r2SCAN+rVV10 on rescaled rev-vdW-DF2 geometries predicts that subsurface interstitial H under the Al-terminated γ-TiAl(110) surface (indices of the four-atom cell, 1.5 H atoms/nm², most stable site 2.15 to 4.3 Å deep) (remark: the same calculation in rev-vdW-DF2 missed its lab check on pure metals; the slab may have a lower magnetic state) has an absorption energy of H relative to ½ H$_{2}$(g) (negative = exothermic) of 0.22 eV and an E$_{rel}$ with respect to H_ads of 0.81 eV.
LAK on r2SCAN geometries predicts that an O atom (bonded to 2 In and 1 Ga; to 3 In and 1 Ga without the defect; 2.55 Å from the defect) at an O vacancy holding two H (charge +2; as one H on metal and a hydroxyl; the missing O was bonded to 2 In and 1 Ga; nearest metals Ga at 1.8 Å, In at 2.4 Å, Zn at 2.9 Å, In at 3.0 Å and In at 3.7 Å) in amorphous InGaZnO4 (cooled at 270 K/ps) (remark: such values missed their lab check; a learned potential made the glass) has a ¹⁷O quadrupolar coupling constant C_Q of 3.90 MHz.
r2SCAN gives Mo migration by the vacancy mechanism in ZrN in Fm-3m (on Zr's site, paired with a vacancy of Zr) (remark: not checked against measurements) a solute–vacancy binding energy (positive = attractive) of 0.15 eV.
LAK on r2SCAN geometries predicts that an O atom (bonded to 2 In and 1 Ga; 2.77 Å from the defect) at an O vacancy holding one H (charge +1; as H on metal; the missing O was bonded to 2 In and 1 Ga; nearest metals Ga at 1.9 Å, In at 2.0 Å, In at 2.1 Å, Ga at 3.4 Å and In at 3.6 Å) in amorphous indium gallium oxide with an atomic In:Ga ratio of 2:1 (remark: such values missed their lab check; a learned potential made the glass) has a ¹⁷O quadrupolar coupling constant C_Q of 5.02 MHz.
transition-state theory with Eckart tunneling on ωB97M-V//ωB97X-D3(BJ) gives the gas-phase reaction HfCpCl3 + Si(CH3)(OSiH3)3 → Hf(CH3)Cl3 + Si(OSiH3)3(cyclo[CHCHCHCHCH]) (second reactant: a molecular model of a methyl; surface modeled: a low-k organosilicate) (remark: not checked against measurements; another of the model's groups binds in the highest saddle, which may lie too low; part of the path wasn't followed, so the barrier may be higher) a log₁₀ of the second-order rate constant (cm³ molecule⁻¹ s⁻¹) in the infinite-pressure limit at 100 °C of -50.3, a log₁₀ of the second-order rate constant (cm³ molecule⁻¹ s⁻¹) in the infinite-pressure limit at 200 °C of -43.4, a log₁₀ of the second-order rate constant (cm³ molecule⁻¹ s⁻¹) in the infinite-pressure limit at 300 °C of -38.9 and a log₁₀ of the second-order rate constant (cm³ molecule⁻¹ s⁻¹) in the infinite-pressure limit at 400 °C of -35.7.
ωB97M(2)//PBE0-D3(BJ) gives the gas-phase reaction WO(OtBu)4 → WO(OH)(OtBu)3 + Me2C=CH2 (remark: not checked against measurements) a molar enthalpy of reaction, Δ_rH_m, at 298 K of 70.5 kJ mol⁻¹.
r2SCAN+rVV10 gives HF/WC(0001) (W-terminated, clean) (1.14 intact molecules per nm²) an adsorbate charge state from Bader charge analysis (net charge, electron gain negative) of -0.12 e and a ΔΦ of -0.03 eV.
ωB97X-D3(BJ) gives the first-order saddle point along the gas-phase silylation pathway from HfCl$_{4}$ + SiH$_{2}$Cl$_{2}$ to Hf(SiHCl$_{2}$)Cl$_{3}$ + HCl (on the singlet surface) a r(H–Cl) for the bond being formed of 1.40 Å and a Mayer bond order (MBO) of the H–Cl bond being formed of 0.64.
harmonic transition-state theory on r2SCAN+rVV10//rev-vdW-DF2 predicts that the conversion of cyclo[CH$_{2}$CH$_{2}$CHCHCH] to cyclopentadiene and atomic hydrogen (all species adsorbed) on the cobalt/silicon-terminated (110) plane of CoSi$_{2}$ (remark: the same calculation in rev-vdW-DF2 missed its lab check on barriers; the barrier may be too low, as DFT didn't follow the whole path) has a lg(k$_{fwd}$/s⁻¹) at 200 °C of 9.7, a lg(k$_{fwd}$/s⁻¹) at 300 °C of 10.1, a lg(k$_{fwd}$/s⁻¹) at 400 °C of 10.5 and a log10 k$_{b}$ (s⁻¹ per site, unit coverages) at 300 °C of 7.6.
B2GP-PLYP-D3(BJ)//ωB97X-D3(BJ) gives the gas-phase dissociative ionization e⁻ + Zr(GeH3)Cl3 → ZrCl3 + GeH3⁺ + 2 e⁻ (remark: not checked against measurements) a thermodynamic threshold (T = 0 K) of 10.38 eV.
r2SCAN predicts that a vacant In site in bixbyite In$_{2}$O$_{3}$ in Ia$\bar{3}$ (In sublattice position coordinated by 6 O atoms, mean separation 2.19 Å, total spin magnetization 1 μB (charge state 0), 0 μB (charge state -1)) (remark: one charge is never the lowest (negative U); a lower electronic state was found; the host also self-traps holes; from an extrapolated curve; such barriers missed their lab check, and real ones can be far lower) has a classical hole-capture energy barrier from the crossing of the configuration-coordinate curves, initial charge -1 of 0.08 eV.
rev-vdW-DF2//r2SCAN+rVV10 predicts that the reaction NH2(surface) + HCl(g) → Cl(surface) + NH3(g) on AlN(10-10), with one NH2 on each top Al and one H on each top N, after replacing 4.3 NH2 per nm² by Cl (0.93 nm^2 surface supercell) (remark: not checked against measurements) has an integral reaction energy at this coverage, averaged from zero coverage of -0.94 eV and a mean energy of reaction for raising the coverage from 2.2 per nm² to this value of -0.89 eV.
r2SCAN gives a Cr-for-Al substitution in CuAu-ordered GaAlAs$_{2}$ in P$\bar{4}$m2 (atomically ordered alloy) a Q$_{Bader}$(Cr), q = +1 of 1.03 e, a Q$_{Bader}$(Cr), q = 0 of 1.02 e, a Q$_{Bader}$(Cr), q = -1 of 0.93 e and a Q$_{Bader}$(Cr), q = -2 of 0.76 e.
harmonic transition-state theory on r2SCAN+rVV10//rev-vdW-DF2 predicts that scission of surface-bound Co(CH$_{3}$)Cl into surface-bound CoCl and CH$_{3}$ on Co(0001) (remark: the same calculation in rev-vdW-DF2 missed its lab check on barriers) has a lg(k$_{fwd}$/s⁻¹) at 200 °C of 9.4, a lg(k$_{fwd}$/s⁻¹) at 300 °C of 10.0, a lg(k$_{fwd}$/s⁻¹) at 400 °C of 10.5 and a log10 k$_{b}$ (s⁻¹ per site, unit coverages) at 300 °C of 8.4.
HSE06 gives a P-for-Si substitution paired with a vacant Si site in 4H-SiC in P6$_{3}$mc (4H polytype, charge -1, spin 1, on the hexagonal site of Si and the quasi-cubic site of Si, about Cs symmetry, nucleus: Si with 4 C at 1.83 to 1.90 Å, 1.83 Å from the atom with the most spin, mean of 2 alike) (remark: the isotropic part lacks core polarization) an isotropic HFCC of ²⁹Si of 14.9 MHz and an axial component b of the ²⁹Si hyperfine tensor (A∥ = a + 2b) of 0.25 MHz.
PBE0-D3(BJ) on r2SCAN+rVV10 geometries gives the reaction Si-H + HF → Si-F + H2 of one molecule with one Si-H bond in hydrogenated amorphous silicon carbonitride (SiCN:H) with 39% H (modelled as Si36N22C28H54) (at the bond with the lowest transition state found) (remark: barely checked against measurements; the glass is a bond-switching model; probably about 0.2 eV too low, to judge by coupled cluster on molecules) a barrier to reaction from the molecule's energetically most favourable state beside the bond of 1.09 eV.